Simulation summary

Q: What does DFT-r2SCAN give for MgHfN2 (R-3m, No. 166) (temperature: 300, carriers: holes, doping: 19)?
A: The AMSET-calculated p-type mobility at 300 K along the axis with the second-highest mobility is 121 cm²/(V s), the POP share of the total hole scattering rate at 300 K (pure crystal) is 92 %, the polar optical phonon scattering rate of holes in the pure crystal at 300 K is 20.3 per ps, the hole drift mobility μ computed using AMSET at a carrier density of 10¹⁹ cm⁻³ and 300 K is 90 cm²/(V s), the hole conductivity σp from AMSET (10¹⁹ holes/cm³, 300 K) is 144 S/cm and the hole deformation potential is 3.4 eV.

Task: estimate the DFT-r2SCAN result for karrooite (magnesium dititanate) (Cmcm, No. 63) (temperature: 300, carriers: holes, doping: 19).
Answer: AMSET-calculated p-type mobility at 300 K along the axis with the second-highest mobility 11 cm²/(V s), POP share of the total hole scattering rate at 300 K (pure crystal) 90 %, polar optical phonon scattering rate of holes in the pure crystal at 300 K 37.0 per ps, hole drift mobility μ computed using AMSET at a carrier density of 10¹⁹ cm⁻³ and 300 K 17 cm²/(V s), hole conductivity σp from AMSET (10¹⁹ holes/cm³, 300 K) 28 S/cm and maximum p-type power factor along the best axis at 300 K from AMSET 80.7 μW/(cm K²)

Task: estimate the DFT-r2SCAN result for AgScSe2 (P-3m1, No. 164) (temperature: 300, carriers: holes, doping: 19).
Answer: AMSET-calculated p-type mobility at 300 K along the axis with the second-highest mobility 114 cm²/(V s), POP share of the total hole scattering rate at 300 K (pure crystal) 98 %, polar optical phonon scattering rate of holes in the pure crystal at 300 K 54.7 per ps, hole drift mobility μ computed using AMSET at a carrier density of 10¹⁹ cm⁻³ and 300 K 66 cm²/(V s), hole conductivity σp from AMSET (10¹⁹ holes/cm³, 300 K) 106 S/cm and maximum p-type power factor along the best axis at 300 K from AMSET 3.3 μW/(cm K²)

Q: What does DFT-r2SCAN give for SiP (silicon phosphide) (I4/m, No. 87) (temperature: 300, carriers: holes, doping: 19)?
A: The AMSET-calculated p-type mobility at 300 K along the axis with the second-highest mobility is 519 cm²/(V s), the POP share of the total hole scattering rate at 300 K (pure crystal) is 84 %, the polar optical phonon scattering rate of holes in the pure crystal at 300 K is 7.0 per ps, the hole drift mobility μ computed using AMSET at a carrier density of 10¹⁹ cm⁻³ and 300 K is 101 cm²/(V s), the hole conductivity σp from AMSET (10¹⁹ holes/cm³, 300 K) is 162 S/cm and the maximum p-type power factor along the best axis at 300 K from AMSET is 23.6 μW/(cm K²).